DFT results

| Crystal | Space group | Theory | Remark | Result | observed |
|---|---|---|---|---|---|
| rhombohedral Cd1 Co1 O2 | #166 | r2SCAN meta-GGA | - | largest atomic moment 2.57 μB; magnetisation 0.00 T; size of the spin polarisation at Fermi level 0.00 %; lead of parallel spins over the best other order -8.2 meV per magnetic atom | - |
| SmTiGe | P4/nmm | r2SCAN meta-GGA | 4f moments left out | largest atomic moment 0.77 μB; magnetisation 0.08 T; size of the spin polarisation at Fermi level 21 % | - |
| FePt | I41/amd | r2SCAN meta-GGA | - | largest atomic moment 3.29 μB; magnetisation 1.51 T; size of the spin polarisation at Fermi level 63 %; lead of parallel spins over the best other order 49 meV per magnetic atom | FePt (CuAuI type, P4/mmm): ordered moment = 2.8 μB (for Fe, 300 K, atomically ordered); FePt (L1_0, P4/mmm): saturation magnetisation = 1.433 T (298 K) |
| tetragonal Ag2 Cl8 Mn1 Na4 | #129 | r²SCAN+rVV10 | - | largest atomic moment 4.46 μB; magnetisation 0.00 T; lead of parallel spins over the best other order -1 meV per magnetic atom | - |